Task: estimate the DFT (PBEsol) result for tetragonal LaYAl2O6 (No. 121).
Answer: E_form -3.40 eV/atom

Task: estimate the DFT (PBEsol) result for tetragonal TiZn2Ge (No. 123).
Answer: E_form -0.34 eV/atom

Q: What does r2SCAN meta-GGA give for tetragonal SnGe2Te3 (No. 123)?
A: The E_form is -0.06 eV/atom.

Task: estimate the PET-MAD-S 1.6+D3(BJ) (machine-learned potential) result for SnSiC2 (P3m1).
Answer: E_form 0.36 eV/atom

Task: estimate the SevenNet-0 (machine-learned potential) result for tetragonal KLaRuO4 (No. 107).
Answer: E_form -1.99 eV/atom

Q: What does DFT (PBEsol) give for tetragonal ordered Cd0.25Zn0.75Te (No. 115)?
A: The E_form is -0.39 eV/atom.

Task: estimate the DFT (PBE) result for hexagonal Ta5As6 (No. 193).
Answer: E_form -0.20 eV/atom

Task: estimate the DFT (PBEsol) result for monoclinic HfTaTiSi6 (No. 3).
Answer: E_form -0.61 eV/atom